We ran DFT (r2SCAN) on the (100) surface plane of Al₅As₆In (C2, no. 5) (18.3 Å film) and found that its surface energy σ is 0.84 J/m².

We ran optB88-vdW on the (0001) surface plane of Rh₃Ta (P6₃/mmc, no. 194) (6.6 Å film) (remark: doubtful: it includes the strain energy of another functional's geometry) and found that its surface energy σ is 2.54 J/m².

When the (001) surface plane of PbTe₂ (Pa-3, no. 205) (7.6 Å film) is calculated with WC (remark: doubtful: it includes the strain energy of another functional's geometry), the surface energy σ is 0.19 J/m².

When the (100) surface of Ti2TaW2Mo4 (C2/m) (12.7 Å film) is calculated with DFT (r2SCAN), the surface energy σ is 3.19 J/m².

We ran r²SCAN+rVV10 on the (100) surface plane of Ni₂Pt₂W (C2/m, no. 12) (9.0 Å film) (remark: doubtful: it includes the strain energy of another functional's geometry) and found that its surface energy σ is 3.52 J/m².

We ran DFT (r2SCAN) on the (100) surface of CuIn2AsTe2 (I-4m2) (6.5 Å film) and found that its surface energy σ is 0.50 J/m².

We ran DFT (r2SCAN) on the (100) surface plane of Al₂Ni (C2/m, no. 12) (6.4 Å film) and found that its surface energy σ is 1.15 J/m².

We ran PET-MAD-S 1.6 (machine-learned potential) on the (11-20) surface of KScSe2 (R3m) (17.7 Å film) and found that its surface energy σ is 0.55 J/m².

When the (001) surface of NiB (Cmcm) (8.9 Å film) is calculated with SevenNet-l3i5 (machine-learned potential), the surface energy σ is 1.98 J/m².

When the (110) surface plane of Ag₂InY (Fm-3m, no. 225) (4.9 Å film) is calculated with DFT (r2SCAN), the surface energy σ is 1.04 J/m².

When the (100) surface of Mg2CdS2Se (Cmc21) (12.3 Å film) is calculated with MACE-MPA-0+D3(BJ) (machine-learned potential), the surface energy σ is 0.71 J/m².

When the (110) surface plane of Al₄ScY₅ (P4/mmm, no. 123) (7.5 Å film) is calculated with hybrid DFT (HSE06) (remark: doubtful: it includes the strain energy of another functional's geometry), the surface energy σ is 1.21 J/m².

When the (11-20) surface plane of BeHfSi (P6₃/mmc, no. 194) (9.2 Å film) is calculated with DFT (PBEsol), the surface energy σ is 2.54 J/m².

When the (100) surface plane of BaSiSr (Pnma, no. 62) (8.4 Å film) is calculated with HISS+SOC (remark: doubtful: it includes the strain energy of another functional's geometry), the surface energy σ is 0.52 J/m².

We ran PET-OMat-S (machine-learned potential) on the (111) surface of BaBi3 (Pm-3m) (5.8 Å film) and found that its surface energy σ is 0.24 J/m².

When the (11-20) surface plane of GaRhSr₂ (R3m, no. 160) (8.6 Å film) is calculated with hybrid DFT (HSE06) (remark: doubtful: it includes the strain energy of another functional's geometry), the surface energy σ is 0.63 J/m².

When the (11-20) surface plane of AuMn₄N₂Ni (P-6m2, no. 187) (7.0 Å film) is calculated with hybrid DFT (HSE06) (remark: doubtful: it includes the strain energy of another functional's geometry), the surface energy σ is 1.26 J/m².

We ran PET-OMat-S+D3(BJ) (machine-learned potential) on the (001) surface plane of AgScTe₂ (P-42₁m, no. 113) (13.7 Å film) and found that its surface energy σ is 0.53 J/m².

We ran DFT (r2SCAN) on the (11-20) surface plane of CuNiP₂Sr₂ (P-6m2, no. 187) (9.9 Å film) and found that its surface energy σ is 1.07 J/m².

When the (100) surface plane of AlGe₂Pd₇ (I4/mmm, no. 139) (8.0 Å film) is calculated with r²SCAN+D3(BJ)-ATM, the surface energy σ is 1.58 J/m².

We ran DFT (PBEsol) on the (001) surface plane of Ba₂Li₃N₄Ta (C2/c, no. 15) (4.8 Å film) and found that its surface energy σ is 0.82 J/m².

We ran DFT (r2SCAN) on the (11-20) surface plane of Co₂Hf₃NiSi₃ (P3m1, no. 156) (3.9 Å film) and found that its surface energy σ is 1.83 J/m².

When the (010) surface plane of Rb₂Se₄Sn₂Sr (C2/m, no. 12) (4.2 Å film) is calculated with r²SCAN+D3(BJ)-ATM (remark: doubtful: it includes the strain energy of another functional's geometry), the surface energy σ is 0.33 J/m².

When the (101) surface plane of Mo₃Ta (P4/nmm, no. 129) (9.2 Å film) is calculated with DFT (r2SCAN), the surface energy σ is 3.56 J/m².